Calculated properties

r2SCAN gives H at the symmetric Σ9 (114)[1-10] tilt GB in Rh (fcc) (number of solute atoms per unit GB area = 0.82 nm⁻²) (remark: this method missed its lab check) a segregation energy at the most stable site, relative to the most stable site in bulk Rh (negative = bound) of -0.21 eV.